r2SCAN ΔSCF on r2SCAN+rVV10 geometries gives a C atom (in a molecule with no bond to the surface; bonded to 2 H and 2 C; one of 2 alike) of intact adsorbed BuPO3H2 on am-SiO2 with a surface concentration of 4.1 Si-CH3 moieties per nm² (adsorption density 0.69 nm⁻²) (remark: not checked against measurements; one small patch, and a learned potential made the glass) a core-level C 1s binding-energy shift (relative to C bonded to 2 H and 2 C in gaseous BuPO3H2, 1.52 and 1.52 Å from its heavy neighbours) of -0.90 eV, an initial-state part of the C 1s shift (relative to C bonded to 2 H and 2 C in gaseous BuPO3H2, 1.52 and 1.52 Å from its heavy neighbours) of -0.27 eV and a final-state (screening) part of the C 1s shift (relative to C bonded to 2 H and 2 C in gaseous BuPO3H2, 1.52 and 1.52 Å from its heavy neighbours) of -0.63 eV.
ωB97X-D3(BJ) gives gaseous HfEt(NMe2)2 (name: bis(dimethylamido)(ethyl)hafnium) a Hf–C distance (center to ligand) of 2.240 Å, a Hf–N distance (center to ligand) of 2.031 Å, a min ∠C-Hf-N of 115 degrees, a largest C–Hf–N bond angle of 122 degrees and a N-Hf-N bond angle of 123 degrees.
r2SCAN-D4//PBE0-D3(BJ) predicts that the gas-phase reaction [AlMe2(NMe2)]2 → 2 AlMe2(NMe2) (remark: not checked against measurements) has a ΔH_diss(298 K) of 227.8 kJ/mol.
DFT (LDA) predicts that antipolar orthorhombic (Pbca) ZrO2 (clamped to the polar phase's (111) plane at -3% biaxial strain, in its own lowest orientation) (remark: not checked against measurements) has a calculated electronic band gap of 3.86 eV.